Computed values

Task: estimate the DD-r²SCAN result for Au<sub>Hf</sub> in m-HfO<sub>2</sub> (spin magnetic moments of 1 and 0 μB in charge states +2 and +1, respectively) (remark: the host also self-traps holes; such values missed their lab check).
Answer: vertical photoionization energy (hole release from charge +2) 2.00 eV